Within AMSET without the carriers' screening of phonons (r²SCAN's bands fitted to HSE06's, with spin-orbit coupling), Sb2OSe2 in C2/m, No. 12 is found to have an AMSET-predicted Seebeck coefficient α at 600 K for 10¹⁹ cm⁻³ electron doping of -430 μV K⁻¹, a 1/τ_POP (electrons, pure crystal, 600 K) of 285.0 per ps and a relative contribution of polar optical phonons to electron scattering in the pure crystal at 600 K of 85 %. Within AMSET without the carriers' screening of phonons (r²SCAN's bands fitted to HSE06's, with spin-orbit coupling), BaHfS3 in Pnma, No. 62 (temperature: 600, bands: hse06, carriers: electrons, doping: 19) is found to have an AMSET-predicted Seebeck coefficient α at 600 K for 10¹⁹ cm⁻³ electron doping of -376 μV K⁻¹, a peak n-type thermoelectric power factor S²σ at 600 K from AMSET of 14.3 μW/(cm K²), a (S²σ)_max along the best-performing axis (n-type, T = 600 K, AMSET) of 15.5 μW/(cm K²), an AMSET n-type PF_best/PF_worst at 600 K and the optimal doping for the best axis of 1.1 and a zT_max (n-type, 600 K, assumed κ_lat) of 0.47.